Simulation summary

A C atom (in C8H25N4Sn; bonded to 3 H and N; C-N 1.45 Å; one of 6 alike) of reacted Sn(NMe2)4 (turned into C8H25N4Sn (with H from the slab, on Hf and O)) on hydroxylated (1̄11) facet of m-HfO₂ bearing 2.3 terminal and 2.3 bridging OH groups plus 2.3 adsorbed H₂O per nm² (adsorption density 0.76 nm⁻²) was studied in r2SCAN ΔSCF on r2SCAN+rVV10 geometries (remark: not checked against measurements; other products may be lower), where its shift in C 1s binding energy from that of C bonded to 3 H and N in tetrakis(dimethylamido)tin(IV) vapour equals -0.76 eV, its ΔBE_initial(C 1s) vs. C bonded to 3 H and N in Sn(NMe2)4(g) equals 0.16 eV and its ΔE_FS, final-state part of the C 1s CLS referenced to C bound to 3 H and N in gaseous Sn(N(CH3)2)4 equals -0.92 eV.

A C atom (in C13H17Hf; bonded to H, 2 C and Hf; one of 8 alike) of the adsorbed product of the step O-H* + Hf(MeCp)2Me(OMe) → O-Hf(MeCp)2Me* + MeOH on α-cristobalite SiO2(101) with 4.9 single silanols per nm² (coverage 0.61 per nm²) was studied in HSE06 ΔSCF on r2SCAN+rVV10 geometries (remark: not checked against measurements; the product may have lower forms), where its core-level C 1s binding-energy shift (relative to C bonded to H, 2 C and Hf in gaseous Hf(MeCp)2Me(OMe), a mean over 4 such atoms) equals 0.27 eV.

Within PBEsol ΔSCF on r2SCAN+rVV10 geometries, a C atom (bonded to 3 F and C; one of 2 alike) of intact adsorbed hexafluoroacetylacetone (enol) on a-Al₂O₃ functionalized with OH at 7.2 groups/nm² (adsorption density 0.90 nm⁻²) (remark: not checked against measurements; one small patch, and a learned potential made the glass; the surface is metastable, as it has a lower form; less sure, as electrons probably drifted into a level that the hole pulls down) is found to have a C 1s chemical shift relative to C bonded to 3 F and C in gas-phase Hhfac, mean of 2 such atoms of -1.06 eV.